With RPBE//rev-vdW-DF2, we obtain for the reaction NbCp(CO)4* → Nb(cyclo[CCHCHCHCH])(CO)4* + H* on Si-terminated NbSi2(10-12) precovered with 15.6 Nb per nm² (2.05 nm² cell) (remark: the barrier may be too high, as the path starts above the reactants' lowest state; the clean surface was searched harder than the layer; the clean surface's value is doubtful) a TS energy shift, covered minus clean surface, gas-referenced of -5.17 eV.